M06-SX gives IrPdO4 in Cmmm (+0.75% biaxial strain in the (001) plane) a magnetization M of 0.2 Bohr magnetons per atom. optB86b-vdW+SOC gives Mn2CoAl in F-43m, No. 216 a magnetization M of 1.7 Bohr magnetons per atom. As measured, it has a saturation moment per atom of 0.5 μB (inverse Heusler). PBEsol+SOC gives Cu2SnSiO6 in Pmm2 (remark: not the ground state) a magnetization M of 0.2 Bohr magnetons per atom. GGA-PBEsol gives CuMoO4-III in P-1 (-4.5% biaxial strain in the (010) plane, other dimensions held) (remark: not the ground state; doubtful: two programs disagree under PBEsol) a magnetization M of 0.0 Bohr magnetons per atom.